First-principles data

With HSE06-D3(BJ)//r2SCAN+rVV10, we obtain for the etch step (*O)SiF3 + HF(g) + NH3(g) → *OH + NH3(g) + SiF4(g) (HF breaking the last Si-O back bond, with NH3 as the proton's relay; once the site has reacted with 1 HF) on α-quartz SiO2(0001) with a surface F density of 9.7 nm⁻² (1.44 nm² cell) (remark: r2SCAN+rVV10 missed its lab check on barriers; a barrierless path may exist) an activation barrier (from an intermediate) of 0.79 eV, a transition-state energy (relative to the separated reactants) of -0.19 eV, a reverse barrier (from the adsorbed products) of 1.03 eV and an overall barrier (largest rise from any state to a later one, desorption included) of 1.13 eV. Calculations on the reaction GeH3SiH3(g) → GeH2SiH3* + H* (dissociative adsorption) at two bonded surface atoms (bare Ge and bare Ge) on Ge(110) with H termination away from the reaction site (1.36 nm² cell) with HSE06-D3(BJ)//r2SCAN+rVV10 (remark: r2SCAN+rVV10 missed its lab check on barriers) yield an activation barrier (from the adsorbed state) of 0.70 eV, a transition-state energy (relative to the separated reactants) of 0.08 eV, a reverse barrier of 2.10 eV and an overall barrier (largest rise from any state to a later one) of 0.70 eV. Calculations on the etch step (*Si)3SiBr + MeOH(g) → (*Si)3Si(OCH3) + HBr(g) (MeOH replacing Br) on Br/Si(111) at a coverage of one Br on every top-layer Si atom (1.15 nm² cell) with RPBE//r2SCAN+rVV10 (remark: r2SCAN+rVV10 missed its lab check on barriers) yield an activation barrier (from the adsorbed state) of 3.38 eV, a transition-state energy (relative to the separated reactants) of 3.47 eV, a reverse barrier (from the adsorbed products) of 3.26 eV and an overall barrier (largest rise from any state to a later one, desorption included) of 3.47 eV. With HSE06-D3(BJ)//r2SCAN+rVV10, we obtain for the etch step (*N)3Si(NH2) + HF(g) + HF(g) → (*N)3SiF + HF(g) + NH3(g) (HF replacing NH2, with a second HF as the proton's relay) on amorphous Si3N4 slab bearing 4.3 NH2 and 4.3 NH per square nanometer of surface (at the Si that starts bonded to N at 1.72, N at 1.75, N at 1.77 and N at 1.77 Å, whose 1.72 Å bond breaks, 1.16 nm² cell) (remark: r2SCAN+rVV10 missed its lab check on barriers; a higher saddle may lie on the way; a proton is already shared or passed in the adsorbed state; its edge-sharing tetrahedra may be unusually reactive; one patch of a glass that a learned potential made; one site of one small amorphous model; the saddle covers only a later part of the step; the surface is metastable, as it has a lower form) an activation barrier (from the adsorbed state) of 1.22 eV.